| formula | case | theory | remark | result |
|---|---|---|---|---|
| amorphous Ti<sub>30</sub>Al<sub>45</sub>N<sub>25</sub> (a-Ti<sub>30</sub>Al<sub>45</sub>N<sub>25</sub>) | quenched from the melt | LDA on PBEsol geometries | its elements have begun to separate, so it may depend on the cell's size; a learned potential made the glass | density of states at the Fermi level 0.49 states/(eV atom) |
| monolayer SnGeSSe adopting the SnS structure, with Ge and S located above Sn and Se | in a form with the cell's two metals shifted opposite ways, on the polar form's lattice | DFT-r2SCAN | not checked against measurements | energy measured from that of the polar phase 162.83 meV per 4-atom cell |
| bare Ru(0001) | band of the antisymmetric stretch of H bonded to Ru and Si (mixed with the bend of SiH bonded to three Ru; symmetric stretch of H bonded to Ru and Si; one mode per cell) at the reacting site before the step SiH3* → SiH2* + H* (earlier: SiH4 dissociates at its bond to H), 1.0 nm² cell | r²SCAN+rVV10 | other bonds also changed, which the equation doesn't show | portion of the band attributable to the stated motion 40 % |
| reaction AlH3(N(CH3)3)* → AlH2(N(CH3)3)* + H* on Al/Sc-terminated Al3Sc(111) precovered with 3.0 (Cp) per nm² | in-plane cell area 2.03 nm² | rev-vdW-DF2 | this method missed its lab check on clean surfaces' barriers; the surface itself rearranges; may include a further rebuilding of the surface; no saddle, as the path falls straight to the products | E<sub>max</sub>(proposed path) − E(adsorbed reactant) 0.09 eV; barrier along the proposed path, relative to the gas-phase reactant -1.18 eV |